According to rev-vdW-DF2, a single Pd_Si substitution 0.3 Å below the Si-terminated (021) surface of C49-TiSi2 (lattice parameters a < c < b) (remark: the real surface would probably be partly covered by its own adatoms) has a height of Pd above the clean surface's top atoms of -0.31 Å, a displacement of Pd from the lattice site of 0.42 Å, a distance from Pd to the nearest Si of 2.55 Å, a distance from Pd to the nearest Ti of 2.64 Å, a Bader charge of Pd of -0.62 e and a largest displacement of a host atom of 0.25 Å.